{"compound": "Ba2SrFeO6", "space_group": "I4/m", "system": "(100) surface, t_film = 11.8 Å", "method": "hybrid DFT (HSE06)", "ionization energy [eV]": 4.40}
{"compound": "ordered ZnS0.875Se0.125", "space_group": "P-4m2", "system": "Hg dopant on a Zn site (site 3 of 4), Hg doping level: 6.25%", "method": "hybrid DFT (HSE06)", "lattice parameter a [Å]": 3.882, "lattice parameter c [Å]": 21.95, "⟨dNN⟩ (dopant site, 4-fold coordination) [Å]": 2.529, "ΔV_atom/V_atom [%]": 1.659}
{"compound": "MgCd4S3Se2", "space_group": "R3m", "system": "(11-20) surface, t_film = 6.3 Å", "method": "HISS", "theoretical band-gap energy [eV]": 3.10}
{"compound": "MgCd3HgSeTe4", "space_group": "P1", "method": "GLLB-SC", "harmonic mean of the directional hole effective masses [m0]": 0.245}
{"compound": "Sn2CdTeS2", "space_group": "Cmcm", "method": "optB86b-vdW", "density of states within about 0.4 eV of the Fermi energy [states/eV per atom]": 0.116}
{"compound": "AlP", "space_group": "P42/mnm", "system": "(001) surface, t_film = 3.9 Å", "method": "PET-OMat-S (machine-learned potential)", "surface energy σ [J m-2]": 0.73}
{"compound": "AsSeCl", "space_group": "C2/m", "system": "neutral Se vacancy, supercell size: 36 atoms", "method": "DD-r2SCANH", "theoretical largest energy gap near the Fermi level [eV]": 1.964, "theoretical energy of the lowest unoccupied state relative to the highest occupied state [eV]": 1.964}
{"compound": "CoTi2Si2", "space_group": "P4/mbm", "system": "(100) surface, t_film = 8.8 Å", "method": "hybrid DFT (HSE06)", "vacuum work function [eV]": 4.12}